{"formula": "β-Si3N4(0001) with 6.0 F and 6.0 NH per nm²", "case": "Hf atom (bonded to 4 F, and to F of the surface) of intact adsorbed HfF4, coverage 0.67 per nm²", "xc": "HSE06 ΔSCF on r2SCAN+rVV10 geometries", "remark": "not checked against measurements; less sure for a transition metal in a compound", "ΔEB(Hf 4f7/2) relative to Hf bound to 4 F in HfF4(g) [eV]": -1.44}
{"formula": "aluminium", "sg": "Fm-3m, no. 225", "case": "random distribution of Zr on the Al sublattice, 12.0 defects per 100 lattice sites", "xc": "PBEsol", "Fermi-level DOS per atom [states/(eV atom)]": 0.47}
{"formula": "bare, unpassivated (001) surface of the C54 polymorph of TiSi2", "case": "C atom (bonded to 3 H and N; one of 6 alike) of intact adsorbed ZrCp(NMe2)3, 0.64 nm⁻² coverage", "xc": "r2SCAN ΔSCF on r2SCAN+rVV10 geometries", "remark": "its lab check passed, but had no case like this; the thin slab distorts; the surface is metastable, as it has a lower form; at best metastable, as a reacted form is lower", "C 1s BE (vs. EF, one-point calibration to experiment) [eV]": 285.93}
{"formula": "gallium monoarsenide", "case": "V_Ga–Se_As complex, charge 0, spin 1, about Cs symmetry, nucleus: Se with 3 Ga at 2.47 to 2.48 Å, part of the defect, 3.89 Å from the atom with the most spin", "xc": "HSE06", "remark": "the ground state is unsure; rough, as it's sensitive to the k-mesh; the isotropic part lacks core polarization; in a test radical the isotropic part was over 25% off the all-electron value", "smallest-magnitude principal value of the ⁷⁷Se hyperfine tensor [MHz]": -1.79, "principal Se-77 HFCC of intermediate magnitude [MHz]": -5.32, "largest-magnitude principal Se-77 HFCC [MHz]": -8.31}
{"formula": "near-interface H interstitial in SiO2/Si(111)", "case": "amorphous SiO2 layer, 0.1 Å away from interface 1, bonded to 2 silicon atom(s) when the charge is +1 and 1 when it is -1", "xc": "HISS", "remark": "one site in one model; its rebonding leaves an atom further out short of a bond; the same calculation in HSE06 missed its lab check", "U_eff (q = 0) [eV]": -0.08}
{"formula": "Y_i in amorphous Ni60Nb40", "case": "initially placed in the largest voids and relaxed, averaged over sites", "xc": "r2SCAN", "remark": "not checked against measurements; a learned potential made the glass", "dissolution energy relative to bulk Y [eV]": 1.26, "dissolution energy at the saddle point of the lowest-barrier hop, relative to bulk Y [eV]": 3.04}
{"formula": "amorphous phase of In-Ga-Zn-O with 3:2:1 cation stoichiometry", "case": "In atom (bonded to 6 O at 2.13 to 2.28 Å), undefected host, quenched structure no. 3", "xc": "r2SCAN", "remark": "such values missed their lab check, which had only other elements; a learned potential made the glass", "¹¹⁵In NQCC (C_Q) [MHz]": -106, "EFG tensor asymmetry": 0.81}
{"formula": "hydrogen-passivated Ge(100)-2×1 surface with one hydrogen atom on each dimer atom", "case": "etch step (*Ge)2(*GeH)Ge(NH2) + H2O(g) → (*Ge)2Ge(NH2)(OH) + *GeH2 (H2O breaking the Ge-Ge dimer bond), periodic slab with a lateral area of 1.28 nm²", "xc": "r2SCAN+rVV10", "change in the slab's outward dipole per simulation cell on going from the unreacted surface to the saddle point [e Å]": 0.01, "charge q on the reacting O at the TS geometry by Hirshfeld partitioning [e]": -0.22, "charge q on the reacting H at the TS geometry by Hirshfeld partitioning [e]": 0.09, "shift in the cell's outward dipole moment in the adsorbed-product state, referenced to the surface before the step [e Å]": 0.03}
{"formula": "substitutional Au on the Ta site in amorphous Ni50Ta50", "case": "unweighted average over sites", "xc": "r2SCAN", "remark": "not checked against measurements; a learned potential made the glass; only 2 sites gave a value; sites were chosen for an easy hop of the host's atom", "vacancy binding energy, Eb, with a neighbouring Ta vacancy (positive if attractive) [eV]": 0.06, "migration energy for exchange with a neighbouring Ta vacancy [eV]": 0.35}
{"formula": "third transition state in the aqueous cleavage of the Hf-O bond of Hf(OH)3-OTi(OH)3 (a cluster model of doped or mixed HfO2) by HCl", "case": "3 further explicit waters, etchant at 1 mol/L, its parts already together, a path on which the metal first binds the new group; at this point: Hf-O breaks", "xc": "ωB97M-V/SMD//B3LYP-D4", "Hf(central)–O(leaving) Wiberg index": 0.10, "IAO partial charge of the leaving oxygen atom [e]": -0.69}
{"formula": "acid hydrolysis of the Si–O bond in the SiO2 cluster model Si(OSiH3)F2-OSiH3 by aqueous H3O⁺", "case": "A-type (associative) path, +1 explicit H2O, 1 M etchant", "xc": "r2SCAN-D4/SMD//B3LYP-D4", "remark": "this method missed its lab check; with so few waters the separated reactants lie too high, so the etchant seems too reactive", "G(reactant complex) − G(separated reactants) at 25 °C [kJ/mol]": 40.4, "free energy of intermediate 1 (adduct) at 25 °C with respect to the separated reactants [kJ/mol]": 89.1, "ΔG(separated reactants → TS2) at 25 °C (H transfer) [kJ/mol]": 104.9, "Gibbs free energy change from the separated reactants to the second intermediate, an adduct, at 25 °C [kJ/mol]": 92.7, "relative free energy ΔG of the adduct INT3 at 25 °C with the separated reactants as reference [kJ/mol]": 93.3, "G(TS3, H transfer) − G(isolated reactants) at 25 °C [kJ/mol]": 102.0}
{"formula": "amorphous phase of In-Ga-Zn-O with 1:3:6 cation stoichiometry", "case": "O atom (bonded to 2 Ga and 2 Zn; to 1 Ga and 2 Zn without the defect; 2.64 Å from the defect) at interstitial H (charge -1; as H on metal; nearest metals Zn at 1.6 Å, Zn at 1.8 Å, Ga at 2.5 Å, Zn at 3.1 Å and Zn at 3.3 Å)", "xc": "r2SCAN", "remark": "such values missed their lab check; a learned potential made the glass; usually not the lowest form at this charge", "C_Q (e²qQ/h) of ¹⁷O [MHz]": -2.24, "EFG tensor asymmetry": 0.54}
{"formula": "Langmuir–Hinshelwood step Si2H6* + F* → SiH3SiH2* + HF* on F-precovered (15.7 F per nm²), Si-terminated TaSi2(10-12)", "case": "simulation cell of 1.53 nm² in the surface plane", "xc": "harmonic transition-state theory on rev-vdW-DF2", "remark": "this method missed its lab check on clean surfaces' barriers; the surface itself rearranges; the layer rearranges into a lower form than its reference; it may split as it lands; the layer rearranges into a higher form than its reference, and a lower one may exist; the layer has a lower arrangement that the search missed; the search may have missed a lower arrangement of the layer; may include a further rebuilding of the surface", "log₁₀(k1/s⁻¹), forward step, per site with θ = 1 for each adsorbed reactant, T = 200 °C": -16.7, "log₁₀(k1/s⁻¹), forward step, per site with θ = 1 for each adsorbed reactant, T = 300 °C": -11.5, "log₁₀(k1/s⁻¹), forward step, per site with θ = 1 for each adsorbed reactant, T = 400 °C": -7.8}
{"formula": "monoclinic gallium sesquioxide", "case": "S_O center, O site of threefold coordination with two octahedrally coordinated Ga neighbors, +2 charge state, S displaced off the site, without scattering by free carriers, defect density 1×10^20 cm^-3", "xc": "HSE06 (partly with r2SCAN force constants) + T-matrix and Boltzmann transport", "remark": "the same calculation in r2SCAN missed its lab check on dopants that give free carriers; the defect's scattering is probably a little low", "mean defect scattering rate of 1.5 THz phonons [ns⁻¹]": 5.2, "mean defect scattering rate of 2 THz phonons [ns⁻¹]": 24, "mean defect scattering rate of 3 THz phonons [ns⁻¹]": 99, "mean defect scattering rate of 4 THz phonons [ns⁻¹]": 130, "mean defect scattering rate of 6 THz phonons [ns⁻¹]": 130}
{"formula": "c-diindium trioxide", "case": "Ti_In–N_O complex, charge +3, spin 1/2, on the In site with 6 O at a mean 2.19 Å, about C1 symmetry, nucleus: In with 5 O at 2.11 to 2.18 Å, 2.63 Å from the atom with the most spin", "xc": "HSE06", "remark": "the isotropic part lacks core polarization", "¹¹⁵In isotropic hyperfine constant [MHz]": -39.4, "b(¹¹⁵In) (A∥ = a + 2b) [MHz]": 6.96}
{"formula": "ZrO2 in the polar orthorhombic Pca2_1 phase", "case": "+3% biaxial strain relative to the polar phase's (101) plane, lowest-energy orientation for this phase", "xc": "LDA", "remark": "not checked against measurements", "relative energy (polar Pca2_1 film = 0) [meV per formula unit]": 0.0}